Simulation summary

formula, symmetry, theory, DOS within ~0.4 eV of EF [states/eV per atom]
ZrSc3Sb2, P-4m2, DFT (LDA), 0.899